First-principles data

Q: What does r²SCAN+rVV10 give for Ba4 Hf3 O12 in C2/m?
A: The shear modulus is 65 GPa and the Young's modulus is 166 GPa.

Task: estimate the r²SCAN+rVV10 result for Al1 Os2 Ta1 in Fm-3m.
Answer: net magnetic moment 0.00 μB/atom

Task: estimate the r2SCAN result for N1 Sc1 Ti1 in C2/m.
Answer: volume 14.0 Å³/atom

Task: estimate the r2SCAN result for Na5Au3Hf4O12 in Cmcm.
Answer: shear modulus 42 GPa and Young's modulus 109 GPa

Q: What does RPBE give for Ga1 La4 Te3 (100) in Pm-3m (remark: on the La2GaTe side of (100), next to Ga and La, at a higher saddle than the lowest, with the bond at 1.93 Å)?
A: The transition-state energy for splitting N2 in RPBE is 0.70 eV.

Q: What does r²SCAN+rVV10 give for Ce1 O4 Th1 (0001) in P6_3mc (remark: may be polar)?
A: The surface energy is 0.64 J/m2.

Q: What does r2SCAN give for Na1 O3 Pa1 (010) in Pnma?
A: The surface energy is 1.06 J/m2.

Task: estimate the r2SCAN result for Pb2O3 in P2/m.
Answer: density 9.12 g/cm³ and cohesive energy 3.92 eV/atom
Measurements on Pb2O3 (monoclinic, P21/c) find a density of 10.05 g/cm³.

Task: estimate the r²SCAN+U result for Ni1 O6 Si2 Sn1 in C2/c.
Answer: density 4.71 g/cm³ and energy above competing phases 119 meV/atom

Q: What does HSE06, as a correction to r²SCAN+rVV10 give for Gd3 O7 Ru1 (101) in Cmcm (remark: the crystal distorts in a learned potential)?
A: The ionisation energy by HSE06 is 6.95 eV and the electron affinity by HSE06 at the most stable face is 4.79 eV.

Task: estimate the r2SCAN result for As1 La3 N1 in Cmcm.
Answer: volume 25.1 Å³/atom

Q: What does harmonic phonons in HSE06 (as a correction to r²SCAN's) give for ordered In0.25Al0.75N in Pmn2_1?
A: The lowest optical phonon at Γ (negative if imaginary) by HSE06 is 128 cm⁻¹, the highest phonon at Γ without the LO shift by HSE06 is 774 cm⁻¹, the lowest phonon among the waves that double the cell (negative if imaginary) by HSE06 is 98 cm⁻¹, the most imaginary phonon (negative, or 0 if there is none) by HSE06 is 0 cm⁻¹, the top of the phonon spectrum by HSE06 is 863 cm⁻¹ and the mean phonon frequency by HSE06 is 482 cm⁻¹.

Q: What does DD-r²SCANH with spin-orbit coupling give for LiMgAs in F-43m?
A: The calculated band gap is 2.29 eV.

Q: What does r2SCAN give for ordered Hg0.25Cd0.75In1.25Ga0.75S4 in R3m?
A: The volume is 22.1 Å³/atom.

Task: estimate the r2SCAN result for Ge1 Ir2 Sb1 in P2_1/m.
Answer: formation energy -0.29 eV/atom

Q: What does r²SCAN+rVV10 give for Cs1 S7 W3 (112) in C2 (remark: may be polar)?
A: The surface energy is 0.78 J/m2.

Q: What does r²SCANh give for Cu1 S12 Tl1 Zn10 in P3?
A: The calculated band gap with spin-orbit coupling is 1.74 eV and the energy above competing phases is 9 meV/atom.

Task: estimate the r2SCAN result for Al6 Ba4 O14 in Cmc2_1.
Answer: shear modulus 36 GPa and Young's modulus 93 GPa

Task: estimate the r²SCAN+rVV10 result for AgIn5Se4S4 in F-43m.
Answer: formation energy -0.65 eV/atom

Q: What does r²SCAN+rVV10 give for Cd2Ga2Te5 in C2?
A: The volume is 32.6 Å³/atom.

Q: What does r2SCAN give for LaAlP2 in Pnma?
A: The electronic permittivity by r2SCAN is 12.01.

Task: estimate the OFR2 result for Pd3 Pt1 Sb4 in P2/m.
Answer: net magnetic moment 0.00 μB/atom

Task: estimate the r²SCAN+rVV10 result for Ge1 Ta2 Te4 in Pnnm.
Answer: volume 25.9 Å³/atom

Q: What does r2SCAN give for ordered Ta0.8Nb0.2Re in I4/mmm?
A: The formation energy is -0.48 eV/atom.